Compound	System	Functional	Remark	Result
a-SiO2 with an OH site density of 4.1 sites/nm²	reaction O-H* + SiH2I2 → O-SiH2I* + HI, lateral cell area 1.45 nm², under 10 Pa of gas	transition-state theory on r2SCAN+rVV10	this method missed its lab check on sticking probabilities; one patch of a glass that a learned potential made; the slab has a lower form	log10 of the site-normalized net reaction rate in s⁻¹ at 150 °C, with competing channels neglected -3.7; log10 of the site-normalized net reaction rate in s⁻¹ at 250 °C, with competing channels neglected -3.3; log10 of the site-normalized net reaction rate in s⁻¹ at 350 °C, with competing channels neglected -2.9; log10 of the site-normalized net reaction rate in s⁻¹ at 450 °C, with competing channels neglected -2.6
a-MoO3 surface (4.1 OH nm⁻²) representing the native oxide of molybdenum	reaction O-H* + HfCp2Me2 → O-Hf(C5H5)Me2* + CpH (HfCp2Me2 = bis(cyclopentadienyl)dimethylhafnium), lateral cell area 1.46 nm², under 10 Pa of gas	transition-state theory on HSE06-D3(BJ)//r2SCAN+rVV10	r2SCAN+rVV10 missed its lab check on sticking probabilities; an upper limit; from a constrained structure, not a true saddle; one patch of a glass that a learned potential made; with estimated vibrations	log10 of the site-normalized net reaction rate in s⁻¹ at 150 °C, with competing channels neglected -8.4; log10 of the site-normalized net reaction rate in s⁻¹ at 250 °C, with competing channels neglected -7.2; log10 of the site-normalized net reaction rate in s⁻¹ at 350 °C, with competing channels neglected -6.3; log10 of the site-normalized net reaction rate in s⁻¹ at 450 °C, with competing channels neglected -5.7
W (110), bare	reaction WOCl4 → WOCl* + Cl* + Cl* + Cl* (in which further bonds part too), lateral cell area 1.13 nm², under 10 Pa of gas	transition-state theory on rev-vdW-DF2//r2SCAN+rVV10	this method missed its lab check on sticking probabilities; an upper limit; no saddle was found; other bonds change too; the adsorbed molecule has a nearly broken bond	log10 of the site-normalized net reaction rate in s⁻¹ at 150 °C, with competing channels neglected 4.1; log10 of the site-normalized net reaction rate in s⁻¹ at 250 °C, with competing channels neglected 4.1; log10 of the site-normalized net reaction rate in s⁻¹ at 350 °C, with competing channels neglected 4.1; log10 of the site-normalized net reaction rate in s⁻¹ at 450 °C, with competing channels neglected 4.0
amorphous Si3N4 surface with 4.3 NH2 nm⁻² and 4.3 NH nm⁻²	reaction [C5H7O2]* + MoO2Br2 → Br* + [C5H7O2]MoO2Br at a full inhibitor layer of acetylacetone (enol) (bound by Hacac + NH2* → C5H7O2* + NH3; 3.4 per nm²), less one molecule per cell,, lateral cell area 1.16 nm², under 10 Pa of gas	transition-state theory on rev-vdW-DF2//r2SCAN+rVV10	not checked against measurements; its edge-sharing tetrahedra may be unusually reactive; one patch of a glass that a learned potential made; the slab has a lower form; with estimated vibrations	log10 of the site-normalized net reaction rate in s⁻¹ at 250 °C, with competing channels neglected -18.4; log10 of the site-normalized net reaction rate in s⁻¹ at 400 °C, with competing channels neglected -14.4; log10 of the site-normalized net reaction rate in s⁻¹ at 550 °C, with competing channels neglected -11.7
bare TiN(100)	reaction Mo(NtBu)2(NMe2)2 → Mo(NtBu)2(NMe2)* + NMe2* (Mo(NtBu)2(NMe2)2 = bis(tert-butylimido)bis(dimethylamido)molybdenum) at a full inhibitor layer of butanal (bound by butanal → C4H7O* + ½ H2; 5.6 per nm²), 1.78 nm² cell, gas at 10 Pa	transition-state theory on rev-vdW-DF2//r2SCAN+rVV10	not checked against measurements; from a constrained structure, not a true saddle; its electronic state is in doubt; the final products' energy is unknown; the inhibitors move aside, over an unknown barrier; with estimated vibrations	log10 of the site-normalized net reaction rate in s⁻¹ at 150 °C, with competing channels neglected -58.6; log10 of the site-normalized net reaction rate in s⁻¹ at 250 °C, with competing channels neglected -48.8; log10 of the site-normalized net reaction rate in s⁻¹ at 350 °C, with competing channels neglected -42.1
amorphous TiO2 with 4.1 OH per nm²	reaction MoCl5 → MoCl4* + Cl* at a full inhibitor layer of acetylacetone (enol) (bound by Hacac + OH* → C5H7O2* + H2O; 2.0 per nm²), 1.46 nm² cell, gas at 10 Pa	transition-state theory on rev-vdW-DF2//r2SCAN+rVV10	not checked against measurements; from a constrained structure, not a true saddle; in the adsorbed product the ligand only bridges to the surface; one patch of a glass that a learned potential made; the product can fall back, so it assumes a further step that takes 1 s; the top may be a constrained point on the way into the layer; with estimated vibrations	log10 of the site-normalized net reaction rate in s⁻¹ at 250 °C, with competing channels neglected -3.3; log10 of the site-normalized net reaction rate in s⁻¹ at 400 °C, with competing channels neglected -5.7; log10 of the site-normalized net reaction rate in s⁻¹ at 550 °C, with competing channels neglected -7.2
amorphous HfO2 with 6.7 OH per nm²	reaction MoO2Cl2 → MoO2Cl* + Cl* at a full inhibitor layer of acetylacetone (enol) (bound by Hacac + OH* → C5H7O2* + H2O; 3.3 per nm²), 1.19 nm² cell, gas at 10 Pa	transition-state theory on optB88-vdW//r2SCAN+rVV10	not checked against measurements; a surface atom is drawn up, over an unknown barrier; from a constrained structure, not a true saddle; one patch of a glass that a learned potential made; the product can fall back, so it assumes a further step that takes 1 s; the top may be a constrained point on the way into the layer; with estimated vibrations	log10 of the site-normalized net reaction rate in s⁻¹ at 250 °C, with competing channels neglected -10.6; log10 of the site-normalized net reaction rate in s⁻¹ at 400 °C, with competing channels neglected -11.3; log10 of the site-normalized net reaction rate in s⁻¹ at 550 °C, with competing channels neglected -11.7
amorphous Al2O3 with 7.2 OH per nm²	reaction O-H* + MoOF4 → O-MoOF3* + HF at a full inhibitor layer of aniline (bound by aniline + OH* → C6H6N* + H2O; 4.5 per nm²), 1.11 nm² cell, gas at 10 Pa	transition-state theory on optB88-vdW//r2SCAN+rVV10	not checked against measurements; from a constrained structure, not a true saddle; includes a rearrangement of the surface; one patch of a glass that a learned potential made; other bonds change too; the slab has a lower form; the true top may be higher; with estimated vibrations	log10 of the site-normalized net reaction rate in s⁻¹ at 250 °C, with competing channels neglected -15.8; log10 of the site-normalized net reaction rate in s⁻¹ at 400 °C, with competing channels neglected -12.5; log10 of the site-normalized net reaction rate in s⁻¹ at 550 °C, with competing channels neglected -10.4
Cu (111), bare	reaction HfCl4 → HfCl3* + Cl* at a full inhibitor layer of (dimethylamino)dimethyl(octyl)silane (bound by SiMe2(nOct)(NMe2) → SiC12H28N* + ½ H2; 1.3 per nm²), less one molecule per cell,, lateral cell area 1.48 nm², under 10 Pa of gas	transition-state theory on r2SCAN+rVV10	not checked against measurements; the product can fall back, so it assumes a further step that takes 1 s; with estimated vibrations	log10 of the site-normalized net reaction rate in s⁻¹ at 150 °C, with competing channels neglected -2.0; log10 of the site-normalized net reaction rate in s⁻¹ at 250 °C, with competing channels neglected -1.5; log10 of the site-normalized net reaction rate in s⁻¹ at 350 °C, with competing channels neglected -1.5
Ru (0001), bare	reaction RuO4 → RuO3* + O* at a full inhibitor layer of butylphosphonic acid (bound by BuPO3H2 → PC4H10O3* + ½ H2; 5.7 per nm²), less one molecule per cell,, lateral cell area 1.57 nm², under 10 Pa of gas	transition-state theory on rev-vdW-DF2//r2SCAN+rVV10	not checked against measurements; from a constrained structure, not a true saddle; other bonds change too; the adsorbed precursor is ionized, so this holds only at about one per cell; the rate leaves out the wait in a deeper state, so may be far too fast; the reference layer relaxed to a lower form; the top may be a constrained point on the way into the layer; with estimated vibrations	log10 of the site-normalized net reaction rate in s⁻¹ at 150 °C, with competing channels neglected 4.3; log10 of the site-normalized net reaction rate in s⁻¹ at 250 °C, with competing channels neglected 4.3; log10 of the site-normalized net reaction rate in s⁻¹ at 350 °C, with competing channels neglected 4.2
a-Ta2O5 with an OH site density of 4.7 sites/nm²	reaction O-H* + Ru(acac)3 → O-Ru(acac)2* + Hacac (Ru(acac)3 = tris(acetylacetonato)ruthenium), lateral cell area 1.27 nm², under 10 Pa of gas	transition-state theory on HSE06-D3(BJ)//r2SCAN+rVV10	r2SCAN+rVV10 missed its lab check on sticking probabilities; crowded by its periodic images; one patch of a glass that a learned potential made; the slab has a lower form	log10 of the site-normalized net reaction rate in s⁻¹ at 150 °C, with competing channels neglected -7.3; log10 of the site-normalized net reaction rate in s⁻¹ at 250 °C, with competing channels neglected -3.3; log10 of the site-normalized net reaction rate in s⁻¹ at 350 °C, with competing channels neglected -2.1; log10 of the site-normalized net reaction rate in s⁻¹ at 450 °C, with competing channels neglected -2.3
Mo (110), bare	reaction Mo(cht)(CO)3 → Mo(cht)(CO)2* + CO* (Mo(cht)(CO)3 = tricarbonyl(cycloheptatriene)molybdenum) at a full inhibitor layer of butanethiol (bound by BuSH → C4H9S* + ½ H2; 5.9 per nm²), less one molecule per cell,, lateral cell area 1.54 nm², under 10 Pa of gas	transition-state theory on rev-vdW-DF2//r2SCAN+rVV10	not checked against measurements; a higher saddle may lie on the way; a spectator ligand has slipped on or left its metal; from a constrained structure, not a true saddle; other bonds change too; the inhibitors move aside, over an unknown barrier; the top may be a constrained point on the way into the layer; with estimated vibrations	log10 of the site-normalized net reaction rate in s⁻¹ at 150 °C, with competing channels neglected -26.4; log10 of the site-normalized net reaction rate in s⁻¹ at 250 °C, with competing channels neglected -22.1; log10 of the site-normalized net reaction rate in s⁻¹ at 350 °C, with competing channels neglected -19.1